Computed values

r2SCAN + spin-orbit coupling predicts that MgAl2 [I41/amd] (remark: not checked against measurements) has a Fermi surface area (both spin channels included) of 40.2 Å⁻², a vF (Fermi-surface average) of 12.3 ×10⁵ m/s and a density of states at the Fermi level of 0.385 states/(eV atom).

LAK predicts that CsCl-type CuSc (remark: not checked against measurements) has a Fermi surface area (both spin channels included) of 34.5 Å⁻², a vF (Fermi-surface average) of 6.15 ×10⁵ m/s and a density of states at the Fermi level of 0.613 states/(eV atom).

DFT (r2SCAN) predicts that PtIn2 [Fm-3m] (remark: not checked against measurements) has a Fermi surface area (both spin channels included) of 32.2 Å⁻², a vF (Fermi-surface average) of 12.3 ×10⁵ m/s and a density of states at the Fermi level of 0.368 states/(eV atom).

TASK gives Pd5Sr [P6/mmm, hexagonal] (remark: not checked against measurements) a Fermi surface area (both spin channels included) of 29.0 Å⁻², a vF (Fermi-surface average) of 4.82 ×10⁵ m/s and a density of states at the Fermi level of 0.830 states/(eV atom).

hybrid DFT (HSE06) predicts that B2 PdSc (remark: not checked against measurements) has a Fermi surface area (both spin channels included) of 39.1 Å⁻², a vF (Fermi-surface average) of 8.77 ×10⁵ m/s and a density of states at the Fermi level of 0.509 states/(eV atom).

DFT (r2SCAN) predicts that Co2ScSi2 [I4/mmm, tetragonal] (remark: not checked against measurements) has a Fermi surface area (both spin channels included) of 21.2 Å⁻², a vF (Fermi-surface average) of 5.05 ×10⁵ m/s and a density of states at the Fermi level of 0.410 states/(eV atom).

TASK gives Mg2Ni3P [R-3m] (remark: not checked against measurements) a Fermi surface area (both spin channels included) of 29.0 Å⁻², a vF (Fermi-surface average) of 5.61 ×10⁵ m/s and a density of states at the Fermi level of 0.489 states/(eV atom).

DFT (r2SCAN) predicts that PdLi [P-6m2, hexagonal] (remark: not checked against measurements) has a Fermi surface area (both spin channels included) of 25.7 Å⁻², a vF (Fermi-surface average) of 9.60 ×10⁵ m/s and a density of states at the Fermi level of 0.257 states/(eV atom).